compound	space group	case	method	remark	E_surf [J/m^2]
Sc3GaN4	C2/m	(010) surface, 7.8 Å film	r2SCAN+rVV10+SOC	doubtful: it includes the strain energy of another functional's geometry	3.01